RuAl (CsCl prototype) with Ru replaced by Ag at the Σ5 [001](310) STGB, 3.55 solutes per nm² of boundary by LAK + Landauer transport (remark: the same calculation in r2SCAN missed its lab check on pure metals' clean boundaries; the solute hardly binds there; the solute's site lies off the boundary plane; may not be converged) -> RA_doped − RA_clean -0.18 fΩ m², RA product 2.39 fΩ m², average electron reflection coefficient 75.7 %, G/A (Landauer) 0.3164 ×10¹⁵ S/m²
fluorine-containing Σ = 3 (110) twist boundary in body-centred cubic Mo, interstitial occupancy, solute areal density of 2.37×10¹⁴ cm⁻² by LAK + Landauer transport (remark: the same calculation in r2SCAN missed its lab check on pure metals' clean boundaries; may not be converged) -> RA_doped − RA_clean 0.331 fΩ m², RA product 1.12 fΩ m², average electron reflection coefficient 55.5 %, G/A (Landauer) 0.4946 ×10¹⁵ S/m²
Al-doped (213̄1) twin boundary in hcp Ru, replacing Ru, 1.07 solute atoms per nm² by r2SCAN + Landauer transport (remark: this method missed its lab check on pure metals' clean boundaries; may not be converged) -> RA_doped − RA_clean 0.060 fΩ m², RA product 0.828 fΩ m², average electron reflection coefficient 55.7 %, G/A (Landauer) 0.6726 ×10¹⁵ S/m²
fcc Rh asymmetric Σ75 grain boundary (3 4̄ 0)/(2 1̄1 10) (52.2°) with interstitial C, 141 sites prescreened with a machine-learned potential, this one at rank 45 from the most stable, 0.92 solute atoms per square nanometre by r2SCAN + Landauer transport (remark: this method missed its lab check on pure metals' clean boundaries) -> RA_doped − RA_clean 0.018 fΩ m², RA product 0.432 fΩ m², mean reflection coefficient for electrons arriving from the (3 4̄ 0) grain 50.4 %, mean reflection coefficient for electrons arriving from the (2 1̄1 10) grain 49.9 %, G/A (Landauer) 1.161 ×10¹⁵ S/m²
phosphorus at a Σ5 coincidence-site-lattice symmetric tilt boundary in fcc Cu, (210) plane and [001] tilt axis, replacing Cu, 3.5 solute atoms per nm² by LAK + Landauer transport (remark: the same calculation in r2SCAN missed its lab check on pure metals' clean boundaries; the solute changed the boundary's structure; may not be converged) -> RA_doped − RA_clean 0.424 fΩ m², RA product 0.569 fΩ m², average electron reflection coefficient 39.7 %, G/A (Landauer) 0.6966 ×10¹⁵ S/m²
substitutional Al on Co sites at the Σ11 (113)[11̄0] STGB in fluorite CoSi₂, 1.07 solutes per nm² of boundary by LAK + Landauer transport (remark: the same calculation in r2SCAN missed its lab check on pure metals' clean boundaries; may not be converged) -> RA_doped − RA_clean 0.41 fΩ m², RA product 2.47 fΩ m², average electron reflection coefficient 66.2 %, G/A (Landauer) 0.2681 ×10¹⁵ S/m²
substitutional Si (Ni site) at the (110) twin boundary of NiSi in the MnP structure, 1.47 solutes per nm² of boundary by r2SCAN + Landauer transport (remark: this method missed its lab check on pure metals' clean boundaries; may not be converged) -> RA_doped − RA_clean 0.040 fΩ m², RA product 1.21 fΩ m², average electron reflection coefficient 42.3 %, G/A (Landauer) 0.3490 ×10¹⁵ S/m²
O at the Σ11 (113)[1-10] symmetric tilt grain boundary in fcc Ir, substituting for Ir, 8.16 solute atoms per nm² by r2SCAN + Landauer transport (remark: this method missed its lab check on pure metals' clean boundaries; the solute changed the boundary's structure; may not be converged) -> RA_doped − RA_clean 0.561 fΩ m², RA product 0.848 fΩ m², average electron reflection coefficient 63.3 %, G/A (Landauer) 0.7466 ×10¹⁵ S/m²
Al substituting for Cu at the (101)[010] symmetric tilt grain boundary in θ-CuAl₂, 4.34 solutes per nm² of boundary by r2SCAN + Landauer transport (remark: this method missed its lab check on pure metals' clean boundaries; a lower structure of the clean boundary exists; the solute hardly binds there; the solute's site lies off the boundary plane; the solute changed the boundary's structure; may not be converged) -> RA_doped − RA_clean 0.182 fΩ m², RA product 0.850 fΩ m², average electron reflection coefficient 45.4 %, G/A (Landauer) 0.5335 ×10¹⁵ S/m²
Ni substituting for Al at the Σ3 (111)[1-10] symmetric tilt grain boundary in CsCl-type NiAl, 7.04 solute atoms per nm² by LAK + Landauer transport (remark: the same calculation in r2SCAN missed its lab check on pure metals' clean boundaries; may not be converged) -> RA_doped − RA_clean 0.592 fΩ m², RA product 1.31 fΩ m², average electron reflection coefficient 58.5 %, G/A (Landauer) 0.4469 ×10¹⁵ S/m²
Ti on Si sites of the (131) twin boundary in the C54 polymorph of TiSi₂, areal solute density 2.74 atoms/nm², lattice parameters ordered a < b < c by LAK + Landauer transport (remark: the same calculation in r2SCAN missed its lab check on pure metals' clean boundaries; may not be converged) -> RA_doped − RA_clean 0.8 fΩ m², RA product 2.71 fΩ m², average electron reflection coefficient 63.0 %, G/A (Landauer) 0.2324 ×10¹⁵ S/m²
O impurity in the coherent twin boundary (Σ3 [11̄0](111) symmetric tilt) of FCC Al, interstitial occupancy, solute areal density of 1.21×10¹⁴ cm⁻² by r2SCAN + Landauer transport (remark: this method missed its lab check on pure metals' clean boundaries; the solute hardly binds there; the solute's site lies off the boundary plane; may not be converged) -> RA_doped − RA_clean 0.052 fΩ m², RA product 0.187 fΩ m², average electron reflection coefficient 20.8 %, G/A (Landauer) 1.108 ×10¹⁵ S/m²
Ti substituting for Mo at the (112)[1-10] symmetric tilt grain boundary in C11b MoSi2, 4.89 solute atoms per nm² by PBEsol + Landauer transport (remark: the same calculation in r2SCAN missed its lab check on pure metals' clean boundaries; may not be converged; sensitive to the cell, as the crystal has few channels) -> RA_doped − RA_clean 17.5 fΩ m², RA product 31.2 fΩ m², average electron reflection coefficient 81.8 %, G/A (Landauer) 0.02624 ×10¹⁵ S/m²
interstitial boron impurity at the [001]-axis Σ5 (310) symmetric tilt boundary in Cu3Au-type Al₃Sc, 0.95 solutes per nm² of boundary by r2SCAN + Landauer transport (remark: this method missed its lab check on pure metals' clean boundaries; may not be converged) -> RA_doped − RA_clean 0.14 fΩ m², RA product 1.93 fΩ m², average electron reflection coefficient 52.8 %, G/A (Landauer) 0.2735 ×10¹⁵ S/m²